Computed values

hybrid DFT (HSE06) predicts that t-Te (remark: doubtful: it relaxed to a cell whose proportions differ from the given one's by over 8%) has a min. optical phonon freq. at Γ (imag. as negative) of 83.09 cm⁻¹.